crystal & symmetry & case & functional & remark & result \\
\hline
Bi1 O6 Sr2 Ta1 & P4/mmm, No. 123 & - & r2SCAN & - & electronic density of states near the Fermi level (within about 0.2 eV) 0.091 states/eV per atom \\
TiPtSi2 & P21/m & +1.5% biaxial strain in the (001) plane & WC & - & electronic density of states near the Fermi level (within about 0.2 eV) 0.339 states/eV per atom; ΔE vs. the undeformed cell 4.809 meV/atom; average in-plane stress (σ$_{xx}$ + σ$_{yy}$)/2 (tensile > 0) 3.098 GPa \\
Mo1 Nb1 S3 Se1 & - & ultrathin sheet & WC & - & electronic density of states near the Fermi level (within about 0.2 eV) 0.581 states/eV per atom \\
Ba4BiSb & I4mm & - & LDA & - & electronic density of states near the Fermi level (within about 0.2 eV) 0.674 states/eV per atom \\
Cr1 Mo1 N3 Ti1 & P3m1, No. 156 & under an applied pressure of 6 GPa & PBEsol & - & electronic density of states near the Fermi level (within about 0.2 eV) 0.459 states/eV per atom; spin polarization around the Fermi energy -12.82 %; maximum spin magnetic moment on a single atom 2.079 μB \\
Fe2 Lu1 Si2 & I4/mmm, No. 139 & - & PBE & - & electronic density of states near the Fermi level (within about 0.2 eV) 0.981 states/eV per atom \\
Fe1 Ni2 Pt1 & R$\bar{3}$m, No. 166 & +0.5% uniaxial strain parallel to [0001] & PBEsol & - & electronic density of states near the Fermi level (within about 0.2 eV) 1.043 states/eV per atom; Fermi-surface average of v$_{F}$ 3.275 10⁵ m/s; spin polarization around the Fermi energy -63.17 %; maximum spin magnetic moment on a single atom 2.665 μB; ΔE vs. the undeformed cell 0.264 meV/atom; uniaxial stress (+ tensile, − compressive) 1.531 GPa \\
NiAgAl2 & R-3m & - & PBE & doubtful & electronic density of states near the Fermi level (within about 0.2 eV) 0.354 states/eV per atom \\
NbWTe4 & P-6m2 & - & rVV10 & - & electronic density of states near the Fermi level (within about 0.2 eV) 0.581 states/eV per atom; G$_{Hill}$ 23.39 GPa; Young's modulus E in the Hill approximation 58.54 GPa; single-crystal elastic constant C11 102.9 GPa; single-crystal elastic constant C12 31.35 GPa; single-crystal elastic constant C13 16.69 GPa \\
PdNiSi & P3m1 & +1.5% uniaxial strain along [1-100], other dimensions held & LDA (VWN) & - & electronic density of states near the Fermi level (within about 0.2 eV) 0.506 states/eV per atom \\
Ag3 Cu3 Sn2 & Pmm2, No. 25 & under an applied pressure of 2.5 GPa & AM05 & - & electronic density of states near the Fermi level (within about 0.2 eV) 0.267 states/eV per atom \\
C3 Ge3 Sn2 & P3m1, No. 156 & under an applied pressure of 4 GPa & r2SCAN & - & electronic density of states near the Fermi level (within about 0.2 eV) 0.284 states/eV per atom \\
vanadium dioxide(R) & - & - & PW91 & - & electronic density of states near the Fermi level (within about 0.2 eV) 0.489 states/eV per atom; spin polarization around the Fermi energy 92.99 %; maximum spin magnetic moment on a single atom 0.917 μB \\
ZrScInC & P-6m2 & -3% biaxial strain in the (10-10) plane, other dimensions held & r2SCAN & - & electronic density of states near the Fermi level (within about 0.2 eV) 0.523 states/eV per atom; ΔE vs. the undeformed cell 30.29 meV/atom; average in-plane stress (σ$_{xx}$ + σ$_{yy}$)/2 (tensile > 0) -9.240 GPa \\
B1 Fe1 Ni1 & Ima2, No. 46 & - & PBEsol & - & electronic density of states near the Fermi level (within about 0.2 eV) 0.792 states/eV per atom; spin polarization around the Fermi energy -34.38 %; maximum spin magnetic moment on a single atom 1.843 μB \\
Ba1 O6 Ru1 Sr1 Ti1 & P4mm, No. 99 & (110) biaxial strain, ε = -0.75% & vdW-DF2 & - & electronic density of states near the Fermi level (within about 0.2 eV) 0.390 states/eV per atom \\
N5 Nb3 Ti2 & C2/m, No. 12 & uniaxial ε_[100] = +2%, ε$_{⊥}$ = 0 & r2SCAN & - & electronic density of states near the Fermi level (within about 0.2 eV) 0.415 states/eV per atom; ΔE vs. the undeformed cell 5.096 meV/atom; uniaxial stress (+ tensile, − compressive) 8.462 GPa \\
Ni1 Pt1 Ru1 Si6 & P3m1, No. 156 & - & vdW-DF-C09 & - & electronic density of states near the Fermi level (within about 0.2 eV) 0.260 states/eV per atom \\
Cu2 Pd1 Sn1 & P$\bar{6}$m2, No. 187 & - & r2SCAN & - & electronic density of states near the Fermi level (within about 0.2 eV) 0.437 states/eV per atom; Fermi-surface average of v$_{F}$ 7.851 10⁵ m/s \\
Mo3 N4 Zr1 & Cmmm, No. 65 & - & PBE & - & electronic density of states near the Fermi level (within about 0.2 eV) 0.650 states/eV per atom \\
C2 Hf2 N1 Zr1 & P$\bar{3}$m1, No. 164 & cell parameters taken from Hf$_{2}$TaC$_{2}$N & WC & - & electronic density of states near the Fermi level (within about 0.2 eV) 0.162 states/eV per atom \\
W2Mo & Fmmm & - & PBE & - & electronic density of states near the Fermi level (within about 0.2 eV) 0.520 states/eV per atom \\
Hf1 N3 Zr2 & I4/mmm, No. 139 & (100) biaxial strain, ε = -2% & PBE & - & electronic density of states near the Fermi level (within about 0.2 eV) 0.293 states/eV per atom \\
Ag1 Cu1 In1 Ni1 & Pmmm, No. 47 & cell parameters taken from PtAgCuIn & AM05 & - & electronic density of states near the Fermi level (within about 0.2 eV) 0.516 states/eV per atom; Fermi-surface average of v$_{F}$ 5.755 10⁵ m/s; maximum spin magnetic moment on a single atom 0.000 μB \\
Ge1 Si4 Sn3 & R3m, No. 160 & (0001) biaxial strain, ε = +0.8% & PBEsol & - & electronic density of states near the Fermi level (within about 0.2 eV) 0.172 states/eV per atom; ΔE vs. the undeformed cell 1.120 meV/atom; average in-plane stress (σ$_{xx}$ + σ$_{yy}$)/2 (tensile > 0) 0.972 GPa \\
Ti3Ni5 & Im-3m & - & r2SCAN & - & electronic density of states near the Fermi level (within about 0.2 eV) 1.102 states/eV per atom \\
TaVCN & Pmm2 & +1.5% uniaxial strain along [100], other dimensions held & PBE & - & electronic density of states near the Fermi level (within about 0.2 eV) 0.687 states/eV per atom; ΔE vs. the undeformed cell 5.335 meV/atom; uniaxial stress (+ tensile, − compressive) 11.16 GPa \\
Hf3Zr2N5 & R-3m & - & LDA & - & electronic density of states near the Fermi level (within about 0.2 eV) 0.294 states/eV per atom \\
TaWSSe3 & P3m1 & -0.75% biaxial strain in the (0001) plane & PBE+D3(BJ) & - & electronic density of states near the Fermi level (within about 0.2 eV) 0.445 states/eV per atom; ΔE vs. the undeformed cell 1.610 meV/atom; average in-plane stress (σ$_{xx}$ + σ$_{yy}$)/2 (tensile > 0) -1.693 GPa \\
AlB2-type erbium disilicide & - & +1% uniaxial strain parallel to [0001] & PBEsol & doubtful: the cells may be in different spin or electronic states, so their differences needn't come from the stated change & electronic density of states near the Fermi level (within about 0.2 eV) 3.386 states/eV per atom; Fermi-surface average of v$_{F}$ 0.580 10⁵ m/s; spin polarization around the Fermi energy -90.67 %; maximum spin magnetic moment on a single atom 2.368 μB; ΔE vs. the undeformed cell 32.54 meV/atom \\
HfTa2VSi4 & Pmm2 & - & PBEsol & - & electronic density of states near the Fermi level (within about 0.2 eV) 0.452 states/eV per atom \\
Lu1 O3 Ti1 & P3m1, No. 156 & under an applied pressure of 5 GPa & r2SCAN & - & electronic density of states near the Fermi level (within about 0.2 eV) 0.374 states/eV per atom; spin polarization around the Fermi energy 100 %; maximum spin magnetic moment on a single atom 0.910 μB \\